First-principles data

CCSD(T)//ωB97X-D3(BJ) gives gaseous SiHBrI (name: bromoiodosilyl radical) an adiabatic ionisation potential (AIP) of 7.47 eV. ωB97M-V//ωB97X-D3(BJ) gives gaseous Mo(cod)(CO)3 (name: tricarbonyl(1,5-cyclooctadiene)molybdenum) (remark: not checked against measurements; far from the other functionals) an adiabatic ionisation potential (AIP) of 6.59 eV. CCSD(T)//ωB97X-D3(BJ) gives gaseous Zr(NH2)(NMe2) (name: amido(dimethylamido)zirconium) (remark: not checked against measurements; a ground state's spin is unsure) an adiabatic ionisation potential (AIP) of 5.70 eV, an EA_vert of 0.43 eV and an adiabatic electron affinity (EA_a) of 0.56 eV. ωB97M-V//ωB97X-D3(BJ) predicts that gaseous PtO2 (name: platinum dioxide) (remark: unsure, as CCSD(T) disagrees; the double hybrid and the other functionals disagree; spin-contaminated) has an adiabatic ionisation potential (AIP) of 11.31 eV. ωB97M-V//ωB97X-D3(BJ) predicts that gaseous Mo(CO)2(CNMe) (name: dicarbonyl(methyl isocyanide)molybdenum) (remark: not checked against measurements; unsure, as CCSD(T) disagrees; a ground state's spin is unsure) has an adiabatic ionisation potential (AIP) of 6.58 eV. ωB97M-V//ωB97X-D3(BJ) gives gaseous AlCl(StBu) (name: (tert-butanethiolato)chloroaluminium) (remark: not checked against measurements) an adiabatic ionization energy (AIE) including structural rearrangement of the cation of 6.50 eV. ωB97M-V//ωB97X-D3(BJ) gives gaseous Au (name: gold atom) (remark: not checked against measurements) an adiabatic ionisation potential (AIP) of 8.91 eV. ωB97M-V//ωB97X-D3(BJ) predicts that gaseous Si(GeH3)F3 (name: trifluoro(germyl)silane) (remark: not checked against measurements) has an adiabatic ionisation potential (AIP) of 10.42 eV, an adiabatic electron affinity (EA_a) of 0.08 eV and a vertical detachment energy (VDE) of the anion of 1.65 eV. B2GP-PLYP-D3(BJ)//ωB97X-D3(BJ) predicts that gaseous ReI2 (name: rhenium diiodide) (remark: not checked against measurements) has an adiabatic ionisation potential (AIP) of 8.22 eV and an adiabatic electron affinity (EA_a) of 2.40 eV. B2GP-PLYP-D3(BJ)//ωB97X-D3(BJ) predicts that gaseous GaEt3 (name: triethylgallium (TEGa)) (remark: not checked against measurements) has an adiabatic ionisation potential (AIP) of 7.90 eV. ωB97M-V//ωB97X-D3(BJ) predicts that gaseous CH3CH2PO2OH (remark: not checked against measurements) has an adiabatic ionization energy (AIE) including structural rearrangement of the cation of 7.34 eV. r²SCAN-D4//ωB97X-D3(BJ) predicts that gaseous GaBr2I (name: dibromoiodogallium) (remark: not checked against measurements) has an adiabatic ionisation potential (AIP) of 9.65 eV and an adiabatic electron affinity (EA_a) of 2.17 eV.